When an interstitial O atom close to the interface of amorphous Al2O3 with single-layer MoS2 (0.4 Å into the monolayer MoS2 from interface 1, bonded to 1 S at charge 0, bonded to 2 Al + 1 H at charge -2) is calculated with HISS (remark: one site in one model; a metastable level in HSE06; the defect moves or rebonds away from this site; its depth differs with its charge; the same calculation in HSE06 missed its lab check), the trap energy above the valence band of 1L MoS2, -1/-2 transition is 1.37 eV.